First-principles data

Within PBE, monoclinic CoCuGeSi [No. 6] is found to have a density of electronic states g(E) within roughly 0.2 eV on either side of the Fermi level of 0.350 states/eV per atom. trigonal ordered Hf0.5Ti0.5Te2 [No. 164] was studied in PBE+D3(BJ), where its density of electronic states g(E) within roughly 0.2 eV on either side of the Fermi level equals 0.393 states/eV per atom, its modulus of rigidity (Hill average) equals 26.03 GPa, its Young's modulus (Voigt–Reuss–Hill average) equals 62.88 GPa, its single-crystal elastic constant C11 equals 80.54 GPa, its single-crystal elastic constant C12 equals 16.84 GPa and its single-crystal elastic constant C13 equals 17.79 GPa. Within PBEsol, ilmenite TiFeO3 [R-3] (+6.75% shear strain between [1-100] and [0001]) is found to have a density of electronic states g(E) within roughly 0.2 eV on either side of the Fermi level of 0.355 states/eV per atom, a spin polarization ratio near the Fermi energy of -100 %, a largest local magnetic moment (spin contribution) of 3.525 μB, an energy relative to the unstrained structure of 7.203 meV/atom and a shear stress τ of 3.486 GPa. In the lab, unstrained TiFeO3 (R-3) shows an ordered moment of 4 μB (for Fe, approximate, neutron diffraction). orthorhombic CoPd3B2 [No. 42] (lattice parameters set to CoNi3B2 values) was studied in optB86b-vdW, where its density of electronic states g(E) within roughly 0.2 eV on either side of the Fermi level equals 0.551 states/eV per atom and its largest local magnetic moment (spin contribution) equals 0.000 μB. Within PBE, TiTaMo4 [Amm2] (+0.8% uniaxial strain along [001]) is found to have a density of electronic states g(E) within roughly 0.2 eV on either side of the Fermi level of 0.650 states/eV per atom, an energy relative to the unstrained structure of 0.716 meV/atom and a σ_uniaxial (tensile > 0) of 1.739 GPa. Within LDA (VWN), trigonal zinc diselenide [No. 164] is found to have a density of electronic states g(E) within roughly 0.2 eV on either side of the Fermi level of 0.657 states/eV per atom and a mean carrier speed at the Fermi energy of 6.845 10⁵ m/s. Within r2SCAN, Pb3Si [P-4m2] is found to have a density of electronic states g(E) within roughly 0.2 eV on either side of the Fermi level of 0.228 states/eV per atom, a mean carrier speed at the Fermi energy of 6.620 10⁵ m/s, a modulus of rigidity (Hill average) of 11.28 GPa, a Young's modulus (Voigt–Reuss–Hill average) of 30.67 GPa, a single-crystal elastic constant C11 of 53.10 GPa and a single-crystal elastic constant C12 of 25.49 GPa. monoclinic CoCu3Al5 [No. 10] (at a pressure of 6 GPa) was studied in PBEsol, where its density of electronic states g(E) within roughly 0.2 eV on either side of the Fermi level equals 0.429 states/eV per atom and its spin polarization ratio near the Fermi energy equals -3.30 %. Within WC, trigonal NbMoN2 [No. 164] (+3% equibiaxial strain in (11-20), other strain components zero) is found to have a density of electronic states g(E) within roughly 0.2 eV on either side of the Fermi level of 0.437 states/eV per atom. trigonal MnFeSe2 [No. 164] was studied in PBE (remark: doubtful), where its density of electronic states g(E) within roughly 0.2 eV on either side of the Fermi level equals 0.426 states/eV per atom and its spin polarization ratio near the Fermi energy equals 35.75 %. Within PBE, orthorhombic TiVO4 [No. 65] (biaxially strained by -0.8% in the (100) plane) is found to have a density of electronic states g(E) within roughly 0.2 eV on either side of the Fermi level of 0.447 states/eV per atom, a spin polarization ratio near the Fermi energy of 99.72 % and a largest local magnetic moment (spin contribution) of 1.079 μB. hexagonal zirconium ditelluride [No. 194] was studied in LDA (VWN) (remark: doubtful), where its density of electronic states g(E) within roughly 0.2 eV on either side of the Fermi level equals 0.356 states/eV per atom.